{"compound": "Fe2Rh", "space_group": "P4/mmm", "method": "r2SCAN", "L* (CIELAB colour)": 80, "CIELAB a*": -2, "CIELAB yellow-blue coordinate b*": -2, "C* value in CIELAB color space": 3}
{"compound": "BeNiGe2O6", "space_group": "C2/c", "method": "r2SCAN+U", "mean Bader basin volume V_Bader of Be [Å^3]": 1.5, "mean Bader basin volume V_Bader of Ni [Å^3]": 9.5, "mean Bader basin volume V_Bader of Ge [Å^3]": 7.5, "mean Bader basin volume V_Bader of O [Å^3]": 13.7}
{"compound": "LiCuSbO4", "space_group": "Imma", "method": "r2SCAN+U", "depth of the other spin channel's band edge below the valence band maximum [eV]": 0.18, "opposite-spin conduction band edge above the CBM [eV]": 0.15}
{"compound": "Zr3CoNiPtAl3", "space_group": "P-6", "method": "r2SCAN", "enthalpy of formation [eV per atom]": -0.79}
{"compound": "MgUI6", "space_group": "P-31m", "method": "r2SCAN+rVV10", "cell volume per atom [Å^3/atom]": 41.3}
{"compound": "BaPdZnSn2", "space_group": "I-4m2", "method": "r2SCAN", "volume-specific absorption cross-section σ_abs/V of a small sphere in H₂O (400–700 nm) [μm²/μm³]": 18, "volume-specific absorption cross-section σ_abs/V of a small sphere in H₂O (700–1350 nm) [μm²/μm³]": 8.8}
{"compound": "Nb6AlSn", "space_group": "Amm2", "method": "r2SCAN", "zz component of the Al electric-field-gradient tensor in its principal axis system [×10²¹ V/m²]": 0.63, "asymmetry parameter of the electric field gradient at Al": 0.13, "Al quadrupolar coupling magnitude [MHz]": 2.22, "max. NQR freq. (Al) [MHz]": 0.664, "zz component of the Sn electric-field-gradient tensor in its principal axis system [×10²¹ V/m²]": -0.91, "asymmetry parameter of the electric field gradient at Sn": 0.10}
{"compound": "Cs2Ga3(As3O10)(AsO4)2", "space_group": "C2/c", "method": "r2SCAN+SOC", "SOC-corrected r2SCAN band gap [eV]": 3.52}
{"compound": "Ti5VIr4", "space_group": "Pmma", "method": "r2SCAN", "D(EF) with spin-orbit interaction [per eV per atom]": 0.80, "E_coh (SOC) [eV per atom]": 6.11}
{"compound": "LiCa2ScTe4", "space_group": "P2/m", "method": "r2SCAN+rVV10", "cell volume per atom [Å^3/atom]": 28.6}
{"compound": "Mg(HSeO3)2", "space_group": "P21/c", "method": "r2SCAN", "bulk elastic modulus [GPa]": 42}
{"compound": "GdCl4", "space_group": "C2/m", "method": "r2SCAN+rVV10", "cell volume per atom [Å^3/atom]": 30.6}
{"compound": "LiCaSn", "space_group": "P-6m2", "method": "r2SCAN", "distance between the nearest lithium and tin atoms [Å]": 2.83, "distance between the nearest lithium and calcium atoms [Å]": 3.19, "distance between the nearest calcium and tin atoms [Å]": 3.24}
{"compound": "C14H11N3O2", "space_group": "P-1", "method": "r2SCAN+rVV10", "number of electrons in occupied 2p states per N atom": 2.9, "centroid of the occupied N 2p PDOS (E_VBM = 0) [eV]": -5.37}
{"compound": "RhVTe4", "space_group": "P2/m", "method": "r2SCAN+rVV10", "calculated band gap with SOC [eV]": 0.00}
{"compound": "Sc4SnN2S", "space_group": "P-6m2", "method": "r2SCAN", "bulk elastic modulus [GPa]": 130}